Computed values

With vdW-DF-C09, we obtain for Mg6MnO8 (space group Fm-3m, #225) (remark: doubtful) a me* of 2.98 m_0.
Calculations on C10H8N6 (space group P21, #4) (at a pressure of 1.5 GPa) with DFT (LDA) (remark: doubtful) yield a me* of 5.25 m_0.
With DFT-r2SCAN, we obtain for AuBr2ClNa2Rb2 (space group P2/m, #10) a me* of 0.48 m_0.
Calculations on Li3TaO4 (space group Pmn21) with DFT-r2SCAN yield a me* of 0.71 m_0.
With rVV10, we obtain for C10H9N3 (space group P-1, #2) (remark: doubtful) a me* of 5.08 m_0.
Measurements on unstrained SnS (Pnma) find an electron mass of 0.45 m_e (density-of-states, approximate). With DFT-PBEsol, we obtain for herzenbergite (tin monosulfide) (-0.8% (001) biaxial strain) (remark: doubtful: it relaxed to a cell whose proportions differ from the given one's by over 8%) a me* of 0.16 m_0.
Calculations on CsK3S2 (space group Fmmm, #69) with vdW-DF-C09 yield a me* of 0.34 m_0.
Calculations on Br6CdPb2 (space group R-3m, #166) with DFT-r2SCAN yield a me* of 0.42 m_0.
With optPBE-vdW, we obtain for Au2ScInS4 (space group P2221) a me* of 1.12 m_0.
With HSE06+D3, we obtain for C8H6Se2 (space group P21/c, #14) (fixed C8H6S2 cell) a me* of 1.92 m_0.
Calculations on Ga2Al2NP3 (space group Cm) (+2% biaxial strain in the (100) plane, other dimensions held) with DFT-PBEsol (remark: doubtful) yield a me* of 0.17 m_0.
With TM, we obtain for C2H12Ga2N2 (space group P21/c, #14) (at a pressure of 2 GPa) a me* of 1.43 m_0.
With DFT (LDA), we obtain for C4H10N4O2 (space group P-1, #2) (at a pressure of 4 GPa) (remark: doubtful) a me* of 1.93 m_0.
Calculations on SnReF6 (space group R-3) (on the lattice of PbReF6) with DFT-PBEsol yield a me* of 1.89 m_0.
With DFT (LDA), we obtain for Cl4CsH2Rb (space group I422, #97) (at a pressure of 1 GPa) a me* of 0.41 m_0.
With MVS, we obtain for AlAuCdTe3 (space group Cm, #8) (remark: doubtful) a me* of 0.19 m_0.
Calculations on cubic potassium manganese chloride (at a pressure of 2 GPa) with DFT-r2SCAN (remark: doubtful) yield a me* of 2.76 m_0.
Calculations on Al2Cu4GaInS8 (space group Amm2, #38) (under uniaxial strain of +2% in the [100] direction) with GLLB-SC yield a me* of 0.23 m_0.
Calculations on BaGe3O4 (space group P-62c) (+2.4% biaxial strain in the (10-10) plane) with DFT-r2SCAN yield a me* of 0.51 m_0.
With DFT-PBEsol, we obtain for magnesium hexafluorogermanate (MgGeF6) (space group P-31c, #163) a me* of 0.62 m_0.
Calculations on C14H4Se12 (space group P-1, #2) with r²SCAN+D3(BJ)-ATM yield a me* of 2.28 m_0.
With rVV10, we obtain for C4H8N10O8 (space group P-1, #2) (at a pressure of 3 GPa) (remark: doubtful) a me* of 4.23 m_0.
With rev-vdW-DF2, we obtain for Al2MgO6Si (space group P-3m1, #164) a me* of 0.46 m_0.
Calculations on CdMn3O4 (space group R-3m, #166) with DFT-HSE06 yield a me* of 0.27 m_0.